Simulation summary

formula & symmetry & method & result \\
\hline
Tl$_{3}$Pu$_{2}$Br$_{8}$ & C2/m & r2SCAN+U & saturation magnetisation μ_0M_s 0.25 T; spin polarization ratio at the Fermi level 100 % \\
La$_{3}$GdHf$_{4}$O$_{14}$ & R$\bar{3}$m & r2SCAN meta-GGA & saturation magnetisation μ_0M_s 0.27 T \\
CoNi$_{6}$Ga & P4/mmm & r2SCAN meta-GGA & saturation magnetisation μ_0M_s 0.73 T; spin polarization ratio at the Fermi level -64 % \\
V8Ir & I4/mmm & r2SCAN meta-GGA & saturation magnetisation μ_0M_s 0.080 T; spin polarization ratio at the Fermi level -10 % \\